First-principles data

Ba8Ca8CrMo7F56 (P1), (001) surface by r2SCAN+U => surface energy σ 0.53 J/m^2
MgCd2O3(110) surface (Cmc2_1) by r2SCAN => surface energy σ 1.12 J/m^2
Ba3In2(PO4)4 (P21/c), (010) surface by r2SCAN => surface energy σ 0.76 J/m^2
CNSF5(101) surface (Pnma) by r2SCAN+rVV10 => surface energy σ 0.11 J/m^2
Sn5Se7(201) surface (C2/m) by PBEsol => surface energy σ 0.21 J/m^2
Nb3Pd (Pm-3n), (110) surface by r2SCAN => surface energy σ 2.59 J/m^2
ordered Sc0.125Ga0.875N(010) surface (Cm) by r2SCAN => surface energy σ 2.23 J/m^2
CuP2 (P21/c), (100) surface by r2SCAN+rVV10 => surface energy σ 0.72 J/m^2
laihunite (Fe3Si2O8), (102) surface plane by r2SCAN => surface energy σ 0.78 J/m^2
SrAcIn (P63/mmc), (11-24) surface by r2SCAN => surface energy σ 0.70 J/m^2
GeTe3(011) surface (Pmm2) by r2SCAN+rVV10 => surface energy σ 0.36 J/m^2
15R-zinc monosulfide(10-11) surface by r2SCAN => surface energy σ 0.62 J/m^2
UPtGa(11-20) surface (P-62m) by r2SCAN => surface energy σ 1.44 J/m^2
HgCd4S5 (R3m), (11-23) surface by r2SCAN => surface energy σ 0.49 J/m^2
Na4(O2)3 (Cc), (12-32) surface by r2SCAN => surface energy σ 0.37 J/m^2
polar orthorhombic zirconium(IV) oxide(210) surface by r2SCAN+rVV10 => surface energy σ 1.69 J/m^2; vs lab value: ZrO2 (monoclinic, P21/c): mean surface energy 3.4 J/m² (surface enthalpy, anhydrous surface, averaged over facets, calorimetry on nanoparticles)